* indium zinc oxide (amorphous, 1 In per 2 Zn), O atom (neighbours Zn at 1.97 Å (which has 4 O), Zn at 1.97 Å (5 O), In at 2.16 Å (5 O), In at 2.21 Å (5 O); 3.61 Å from the defect) at an O vacancy (charge +2; the missing O was bonded to 2 In and 2 Zn; nearest metals Zn at 2.1 Å, Zn at 2.3 Å, In at 2.4 Å, In at 2.4 Å and Zn at 2.8 Å): r²SCAN ΔSCF (remark: not checked against measurements; a learned potential made the glass; includes a lasting rearrangement of the glass; without the cell's charged background, about 0.2 eV higher per unit of positive charge) O 1s core-level shift (CLS) from the mean O binding energy in the pristine film -0.10 eV
* underdense amorphous InGaZnO4 of density 5.24 g/cm³, O atom (neighbours Zn at 1.95 Å (which has 4 O), Zn at 1.95 Å (4 O), In at 2.14 Å (6 O), In at 2.29 Å (4 O); 3.68 Å from the defect) at an O vacancy holding one H (charge -1; as H on metal; the missing O was bonded to 2 In and 1 Zn; nearest metals In at 1.5 Å, In at 1.8 Å, Zn at 2.1 Å, Ga at 3.3 Å and Zn at 3.5 Å): HSE06 ΔSCF on r²SCAN geometries (remark: not checked against measurements; a learned potential made the glass; it may ionize in a larger cell; metals trap two of the electrons, and in HSE06 such forms are almost never as stable as charge +1; without the cell's charged background, about 0.2 eV higher per unit of positive charge) O 1s core-level shift (CLS) from the mean O binding energy in the pristine film -0.01 eV
* amorphous SiO2 on amorphous InGaZnO4 (model 2), O atom (bonded to 1 Al at 1.76 Å and 2 Zn at 1.91 to 1.95 Å; bonded to the added Al; 5.5 Å into the amorphous InGaZnO4 from the other interface) at Al on Ga's site with added H (charge +1; 6.3 Å into the amorphous InGaZnO4 from the interface) in a stack: HSE06 ΔSCF (remark: atoms' shifts narrowly missed their lab check; one small model of the interface; includes a wider rearrangement of the stack) O 1s BE shift (reference: mean peak position inside the amorphous InGaZnO4, defect absent) 0.27 eV
* hydroxylated h-La2O3(0001) with 10.0 OH nm⁻², surface O atom (bonded to H and 2 La; 0.2 Å above the adsorbate-free surface's top heavy atom) beside reacted XeF2 (split into Xe (with no bond to the surface) and 2 × F (on La)), coverage 0.83 per nm²: r²SCAN ΔSCF on r²SCAN+rVV10 geometries (remark: its lab check passed, but had no case like this; one of several forms of this termination; the surface is metastable, as it has a lower form; the substrate's O line converged slowly; other products may be lower; a little less sure, as it converged slowly) oxygen 1s core-electron binding energy shift (ΔCEBE) from the same level in the substrate 2.02 eV, core-hole screening contribution to the O 1s BE shift relative to the substrate signal 1.43 eV
* amorphous mixed oxide of indium, gallium and zinc in the atomic proportions 5:1:6, O atom (of a hydroxyl; neighbours In at 2.24 Å (which has 6 O), In at 2.28 Å (6 O), In at 2.34 Å (6 O); H at 0.996 Å; 1.0 Å from the defect) at interstitial H (charge +1; as a hydroxyl; nearest metals Zn at 2.4 Å, In at 2.5 Å, In at 2.6 Å, In at 2.7 Å and In at 3.0 Å): r²SCAN ΔSCF (remark: a learned potential made the glass; the structure isn't a minimum in HSE06; without the cell's charged background, about 0.2 eV higher per unit of positive charge) O 1s core-level shift (CLS) from the mean O binding energy in the pristine film 1.22 eV
* HfO2/SiO2 gate stack on Si0.75Ge0.25(001) biaxially strained to Si, O atom (bonded to 2 Si at 1.61 to 1.64 Å with an angle of 132°; 4.2 Å from the defect's centre; 0.8 Å into the amorphous SiO2 from the Si0.75Ge0.25/SiO2 interface at the channel's upper face) at a Si vacancy with added 2 H (charge -1; spin moment 1 μB; 2.5 Å into the Si0.75Ge0.25 from the Si0.75Ge0.25/SiO2 interface at the channel's upper face) in a stack: r²SCAN ΔSCF on HSE06 geometries (remark: atoms' shifts narrowly missed their lab check; one small model of the interface; the alloy is an ordered stand-in; the mean of any spin-split line) ΔE_B(O 1s) relative to the average inside the defect-free amorphous SiO2 on the upper channel surface -0.75 eV
* indium zinc oxide (amorphous, 1 In per 3 Zn), O atom (neighbours Zn at 2.01 Å (which has 4 O), Zn at 2.01 Å (5 O), In at 2.09 Å (5 O), Zn at 2.10 Å (4 O)), defect-free, quenched sample 6: r²SCAN ΔSCF (remark: not checked against measurements; a learned potential made the glass) O 1s core-level shift (CLS) from the mean O binding energy in the pristine film 0.07 eV
* amorphous mixed oxide of indium, gallium and zinc in the atomic proportions 2:1:2, O atom (neighbours Ga at 1.85 Å (which has 4 O), Zn at 2.04 Å (3 O), In at 2.18 Å (5 O), Zn at 2.43 Å (5 O); 3.59 Å from the defect) at an O vacancy with one H 3.5 Å away (charge -1; as H on metal; the missing O was bonded to 2 In and 1 Zn; the metals nearest to the vacant site are In at 1.6 Å, Zn at 1.7 Å, Zn at 1.8 Å, In at 3.6 Å and Zn at 4.0 Å): r²SCAN ΔSCF (remark: not checked against measurements; a learned potential made the glass; metals trap two of the electrons, and in HSE06 such forms are almost never as stable as charge +1; without the cell's charged background, about 0.2 eV higher per unit of positive charge) O 1s core-level shift (CLS) from the mean O binding energy in the pristine film -0.04 eV
* amorphous In-Ga oxide (In:Ga = 3:1), random atom, defect-free: LAK ΔSCF on r²SCAN geometries (remark: not checked against measurements; a learned potential made the glass) mean O 1s binding energy of 64 sites minus that of all O atoms in the defect-free film 0.11 eV, O 1s binding energy minus its mean over O atoms in the defect-free film, lowest of 64 sites -0.74 eV, O 1s core-level binding energy shift relative to the O average in the defect-free film (maximum over 64 sites) 1.02 eV, O 1s XPS BE shift variability between sites (1 SD, n = 64) 0.38 eV, O 1s core-level binding energy shift relative to the O average in the defect-free film, averaged over the 12 sites bonded to 2 In and 1 Ga 0.16 eV, O 1s core-level binding energy shift relative to the O average in the defect-free film, averaged over the 6 sites bonded to 2 In and 2 Ga 0.34 eV
* Al2O3/Si(001) interface, O atom (bonded to 3 Al at 1.87 to 1.90 Å; 5.0 Å from the defect's centre; 4.5 Å into the amorphous Al2O3 from the other interface) at an O vacancy (charge +2; 6.7 Å into the amorphous Al2O3 from the interface) in a stack: r²SCAN ΔSCF on HSE06 geometries (remark: atoms' shifts narrowly missed their lab check; one small model of the interface; includes a wider rearrangement of the stack; atoms move off their sites) defect-induced shift in the O 1s binding energy of the same atom 2.38 eV
* gallium zinc oxide (amorphous, 2 Ga per 1 Zn), O atom (neighbours Ga at 1.83 Å (which has 3 O), Ga at 1.84 Å (4 O), Zn at 2.05 Å (4 O); 2.84 Å from the defect) at interstitial H (charge -1; as H on metal; nearest metals Ga at 1.6 Å, Zn at 2.1 Å, Zn at 2.8 Å, Ga at 2.9 Å and Zn at 3.5 Å): HSE06 ΔSCF on r²SCAN geometries (remark: not checked against measurements; a learned potential made the glass; usually not the lowest form at this charge; includes a lasting rearrangement of the glass; without the cell's charged background, about 0.2 eV higher per unit of positive charge) O 1s core-level shift (CLS) from the mean O binding energy in the pristine film -0.35 eV
* a-HfO2/ML-MoS2, O atom (bonded to 3 Hf at 2.02 to 2.25 Å; 1.9 Å from the defect's centre; 4.9 Å into the amorphous HfO2 from the interface) at an O vacancy (charge +2; 5.1 Å into the amorphous HfO2 from the interface) in a stack: r²SCAN ΔSCF on HSE06+D3(BJ) geometries (remark: atoms' shifts narrowly missed their lab check; one small model of the interface; includes a wider rearrangement of the stack) O 1s BE shift (reference: mean peak position inside the amorphous HfO2, defect absent) 0.92 eV
* La-doped HfO2/SiO2/Si(001), O atom (bonded to 1 P at 1.65 Å and 1 Si at 1.66 Å with an angle of 147°; bonded to the added P; at the Si/SiO2 interface at the channel's lower face) at a Si dangling bond (backed by two Si and one O) with P in place of the Si (charge 0; 0.3 Å into the Si from the Si/SiO2 interface at the channel's lower face) in a stack: PBEsol ΔSCF on HSE06 geometries (remark: atoms' shifts narrowly missed their lab check; one small model of the interface) ΔE_B(O 1s) relative to the average inside the defect-free amorphous SiO2 on the upper channel surface -1.04 eV, initial-state part of the O 1s CLS referenced to the defect-free amorphous SiO2 mean line on the channel's upper face 0.25 eV, final-state contribution to the O 1s core-level shift, referenced to the mean line in the defect-free amorphous SiO2 on the channel's upper face -1.29 eV
* indium gallium oxide (amorphous, 1 In per 5 Ga), O atom (of a hydroxyl; neighbours Ga at 1.88 Å (which has 3 O), Ga at 1.90 Å (4 O); H at 1.013 Å; 1.01 Å from the defect) at an O vacancy holding two H (charge +2; as one H on metal and a hydroxyl; the missing O was bonded to 1 In and 2 Ga; nearest metals Ga at 1.8 Å, Ga at 1.9 Å, In at 2.5 Å, Ga at 3.2 Å and Ga at 3.6 Å): LAK ΔSCF on r²SCAN geometries (remark: a learned potential made the glass; without the cell's charged background, about 0.2 eV higher per unit of positive charge) O 1s core-level shift (CLS) from the mean O binding energy in the pristine film 1.62 eV
* a-Al2O3 on a-InGa3Zn2O8, O atom (bonded to 3 Al at 1.75 to 1.96 Å; 2.3 Å from the defect's centre; 5.4 Å into the amorphous Al2O3 from the other interface) at an O vacancy (charge +2; 5.2 Å into the amorphous Al2O3 from the interface) in a stack: PBEsol ΔSCF on HSE06 geometries (remark: atoms' shifts narrowly missed their lab check; one small model of the interface) defect-induced shift in the O 1s binding energy of the same atom 0.86 eV, initial-state O 1s binding energy shift relative to the same atom in the defect-free structure 0.97 eV, final-state contribution to the O 1s core-level shift relative to the same atom without the defect -0.11 eV
* indium zinc oxide (amorphous, 1 In per 5 Zn), O atom (of a hydroxyl; neighbours Zn at 1.99 Å (which has 4 O), Zn at 2.15 Å (4 O), Zn at 2.18 Å (5 O); H at 0.997 Å; 1.0 Å from the defect) at interstitial H (charge +1; as a hydroxyl; nearest metals Zn at 2.2 Å, Zn at 2.4 Å, Zn at 2.6 Å, Zn at 2.7 Å and In at 2.8 Å): HSE06 ΔSCF on r²SCAN geometries (remark: a learned potential made the glass; without the cell's charged background, about 0.2 eV higher per unit of positive charge) O 1s core-level shift (CLS) from the mean O binding energy in the pristine film 1.35 eV
* a-Al2O3 on a-In3GaZn2O8, O atom (bonded to 3 Al at 1.83 to 1.93 Å; 4.7 Å from the defect's centre; 4.0 Å into the amorphous Al2O3 from the interface) at an O vacancy (charge +2; 0.4 Å into the amorphous Al2O3 from the interface) in a stack: PBEsol ΔSCF on HSE06 geometries (remark: atoms' shifts narrowly missed their lab check; one small model of the interface; includes a wider rearrangement of the stack; not converged with the cell's size) defect-induced shift in the O 1s binding energy of the same atom 1.39 eV, initial-state O 1s binding energy shift relative to the same atom in the defect-free structure 1.40 eV
* monoclinic HfO2, niobium at the hafnium position adjacent to the oxygen self-interstitial, charge -1, atom: O with 1 Nb at 2.00 Å, 2 Hf at 2.17 to 2.23 Å and 5 O at 2.28 to 2.57 Å, part of the defect: HSE06 ΔSCF on r²SCAN geometries (remark: such values missed their lab check) O 1s binding energy minus its site-averaged value in the defect-free lattice -0.97 eV
* W(001)/Hf0.5Zr0.5O2 (orthorhombic)/W(001) + 6.0 O/nm², O atom (bonded to 2 W at 2.02 to 2.12 Å, 1 Zr at 2.17 Å and 1 La at 2.49 Å; bonded to the added La; 1.4 Å outside the electrode's outer plane that the polarization points towards) at La on Zr's site (2.7 Å into the orthorhombic Hf0.5Zr0.5O2 from the electrode's outer plane that the polarization points towards) in a stack: r²SCAN ΔSCF (remark: atoms' shifts narrowly missed their lab check; one small model of the interface; the stack has a lower, rebuilt form; includes a wider rearrangement of the stack; the shift's zero is unsure by a few tenths of an eV) O 1s XPS shift relative to the mean line of pristine orthorhombic-phase Hf0.5Zr0.5O2, 3 to 5.5 Å from the metal -0.17 eV
* SiO2 on the (0001) and (000-1) surfaces of 4H-SiC, O atom (bonded to 3 Si at 1.89 to 1.92 Å; 0.3 Å from the defect's centre; 0.9 Å into the 4H-SiC from the interface at the Si face (0001) of 4H-SiC) at a C vacancy (charge +2; 1.3 Å into the 4H-SiC from the interface at the Si face (0001) of 4H-SiC) in a stack: r²SCAN ΔSCF on HSE06 geometries (remark: atoms' shifts narrowly missed their lab check; one small model of the interface; atoms move off their sites; includes this model's interface dipole) O 1s BE shift (reference: mean peak position inside the amorphous SiO2, defect absent) 1.60 eV
* gallium zinc oxide (amorphous, 1 Ga per 5 Zn), O atom (neighbours Ga at 1.87 Å (which has 4 O), Zn at 1.89 Å (3 O), Zn at 1.99 Å (4 O), Zn at 2.37 Å (4 O); 2.66 Å from the defect) at an O vacancy (charge +2; the missing O was bonded to 1 Ga and 2 Zn; nearest metals Zn at 2.2 Å, Zn at 2.3 Å, Ga at 2.7 Å, Ga at 3.1 Å and Zn at 3.3 Å): r²SCAN ΔSCF (remark: not checked against measurements; a learned potential made the glass; includes a lasting rearrangement of the glass; without the cell's charged background, about 0.2 eV higher per unit of positive charge) O 1s core-level shift (CLS) from the mean O binding energy in the pristine film 0.57 eV
* amorphous In-Ga-Zn oxide (In:Ga:Zn = 2:3:1), O atom (neighbours Ga at 2.01 Å (which has 4 O), Zn at 2.07 Å (4 O), In at 2.18 Å (4 O), In at 2.25 Å (6 O); 1.93 Å from the defect) at an O vacancy with one H 4.2 Å away (charge -1; as H on metal; the missing O was bonded to 2 In and 2 Ga; the metals nearest to the vacant site are In at 1.6 Å, Zn at 1.8 Å, Ga at 1.9 Å, Ga at 3.1 Å and Ga at 3.6 Å): r²SCAN ΔSCF (remark: not checked against measurements; a learned potential made the glass; it may ionize in a larger cell; metals trap two of the electrons, and in HSE06 such forms are almost never as stable as charge +1; without the cell's charged background, about 0.2 eV higher per unit of positive charge) O 1s core-level shift (CLS) from the mean O binding energy in the pristine film -1.08 eV
* bare Mo(110) surface, O atom (bonded to C and Hf, and to Mo of the surface) of intact adsorbed Hf(MeCp)2Me(OMe), coverage 0.65 per nm²: PBEsol ΔSCF on r²SCAN+rVV10 geometries (remark: not checked against measurements; partly dissociated, with a bond stretched by over 18%; at best metastable, as a reacted form is lower) core-level O 1s binding-energy shift (relative to O bonded to C and Hf in gaseous Hf(MeCp)2Me(OMe), after adding the adsorbate-free surface's work function) 0.38 eV
* a-ZrO2 on a-Al2O3, O atom (bonded to 1 Al at 1.77 Å and 3 Zr at 2.00 to 2.72 Å; 2.2 Å from the defect's centre; 0.3 Å into the amorphous ZrO2 from the interface) at an O vacancy (charge 0; 0.5 Å into the amorphous Al2O3 from the interface) in a stack: HSE06 ΔSCF (remark: atoms' shifts narrowly missed their lab check; one small model of the interface) O 1s BE shift (reference: mean peak position inside the amorphous ZrO2, defect absent) 0.78 eV
* Al2O3 (amorphous) on Ga2O3(-201) (β phase), O atom (bonded to 3 Al at 1.74 to 1.99 Å; 2.0 Å from the defect's centre; 4.1 Å into the amorphous Al2O3 from the interface) at an O vacancy (charge +2; 2.6 Å into the amorphous Al2O3 from the interface) in a stack: PBEsol ΔSCF on HSE06 geometries (remark: atoms' shifts narrowly missed their lab check; one small model of the interface; the glass has partly ordered; includes a wider rearrangement of the stack) defect-induced shift in the O 1s binding energy of the same atom 1.40 eV, initial-state O 1s binding energy shift relative to the same atom in the defect-free structure 1.30 eV, final-state contribution to the O 1s core-level shift relative to the same atom without the defect 0.10 eV
* Mg1 O1 in #225, mercury at the magnesium position, charge 0, atom: O with 5 Mg at 1.98 to 2.13 Å and 1 Hg at 2.28 Å, 2.3 Å from the defect: r²SCAN ΔSCF (remark: such values missed their lab check) O 1s core-level binding energy shift from the defect-free crystal -0.29 eV, initial-state component of the oxygen 1s XPS chemical shift, referenced to the defect-free host 0.17 eV, final-state contribution to the O 1s core-level shift relative to the perfect crystal -0.46 eV
* non-crystalline Al2O3 on (001)-oriented In2O3 in the bixbyite structure, O atom (bonded to 1 Al at 1.80 Å and 2 In at 2.08 to 2.14 Å; 2.9 Å from the defect's centre; 0.1 Å into the amorphous Al2O3 from the interface) at an O vacancy with added Cl (charge +1; 2.5 Å into the bixbyite In2O3 from the interface) in a stack: HSE06 ΔSCF (remark: atoms' shifts narrowly missed their lab check; one small model of the interface; includes a wider rearrangement of the stack) defect-induced shift in the O 1s binding energy of the same atom -0.31 eV
* amorphous mixed oxide of indium, gallium and zinc in the atomic proportions 1:3:2, O atom (of a hydroxyl; neighbours In at 2.09 Å (which has 5 O), In at 2.16 Å (6 O); H at 0.986 Å; 0.99 Å from the defect) at interstitial H (charge +1; as a hydroxyl; nearest metals Ga at 2.4 Å, In at 2.5 Å, In at 2.5 Å, Zn at 2.7 Å and Ga at 2.9 Å): HSE06 ΔSCF on r²SCAN geometries (remark: a learned potential made the glass; without the cell's charged background, about 0.2 eV higher per unit of positive charge) O 1s core-level shift (CLS) from the mean O binding energy in the pristine film 1.18 eV
* amorphous In-Ga oxide (In:Ga = 1:1), hydroxyl's O at interstitial H (charge -1; with two electrons trapped on metals): LAK ΔSCF on r²SCAN geometries (remark: a learned potential made the glass; without the cell's charged background, about 0.2 eV higher per unit of positive charge; some sites may ionize in a larger cell; some sites aren't minima in HSE06; most sites include a lasting rearrangement of the glass; most sites are probably less stable than at charge +1) mean O 1s binding energy of 32 sites minus that of all O atoms in the defect-free film 1.12 eV, O 1s binding energy minus its mean over O atoms in the defect-free film, lowest of 32 sites 0.25 eV, O 1s core-level binding energy shift relative to the O average in the defect-free film (maximum over 32 sites) 2.34 eV, ΔE_B(O 1s) relative to the O average in the defect-free film (mean of the 3 sites coordinated to 2 Ga) 1.41 eV, O 1s core-level binding energy shift relative to the O average in the defect-free film, averaged over the 9 sites bonded to 2 In and 1 Ga 1.27 eV, ΔE_B(O 1s) relative to the O average in the defect-free film (mean of the 7 sites coordinated to 3 In) 1.14 eV
* alpha-quartz SiO2 in #154, tin at the silicon position adjacent to the sodium interstitial, charge +1, atom: O with 1 Si at 1.63 Å, 1 Sn at 1.94 Å and 1 Na at 2.36 Å, 1.9 Å from the defect: r²SCAN ΔSCF (remark: such values missed their lab check) O 1s core-level binding energy shift from the defect-free crystal 0.61 eV, initial-state component of the oxygen 1s XPS chemical shift, referenced to the defect-free host 1.22 eV, final-state contribution to the O 1s core-level shift relative to the perfect crystal -0.61 eV
* a-HfO2 on a-Al2O3, O atom (bonded to 3 Al at 1.77 to 1.83 Å; 2.3 Å from the defect's centre; 3.7 Å into the amorphous Al2O3 from the interface) at an O vacancy (charge 0; 3.1 Å into the amorphous Al2O3 from the interface) in a stack: HSE06 ΔSCF (remark: atoms' shifts narrowly missed their lab check; one small model of the interface) defect-induced shift in the O 1s binding energy of the same atom 0.00 eV
* amorphous Ga2O3, O atom (neighbours Ga at 1.88 Å (which has 5 O), Ga at 1.91 Å (6 O), Ga at 1.93 Å (4 O), Ga at 2.32 Å (5 O); 2.46 Å from the defect) at interstitial H (charge -1; as H on metal; nearest metals Ga at 1.6 Å, Ga at 2.8 Å, Ga at 2.9 Å, Ga at 3.0 Å and Ga at 3.2 Å): LAK ΔSCF on r²SCAN geometries (remark: not checked against measurements; a learned potential made the glass; usually not the lowest form at this charge; without the cell's charged background, about 0.2 eV higher per unit of positive charge) O 1s core-level shift (CLS) from the mean O binding energy in the pristine film 0.02 eV